Simulation summary

monoclinic HfO2 (P21/c), In on Hf's site next to Zr on Hf's site, charge +1, spin 1, about C1 symmetry, nucleus: Zr with 7 O at 2.04 to 2.22 Å, part of the defect, 2.15 Å from the atom with the most spin
functional: HSE
net spin on the atom (in its Voronoi cell): -0.017 electrons
net s spin on the atom (in its PAW sphere): -0.003 electrons
net p spin on the atom (in its PAW sphere): -0.001 electrons
net d spin on the atom (in its PAW sphere): -0.013 electrons

4H-silicon carbide, Rh interstitial defect (Rh_i), 4H polytype, charge 0, spin 1/2, about C1 symmetry, nucleus: Si with 4 C at 1.85 to 2.01 Å and 1 Rh at 2.30 Å, 1.93 Å from the atom with the most spin
functional: r2SCAN on HSE06 geometries
net spin on the atom (in its Voronoi cell): -0.002 electrons